{"formula": "CNb2Sb MAX phase", "sg": "P63/mmc", "xc": "BLYP", "volume [Å³ per atom]": 17.0}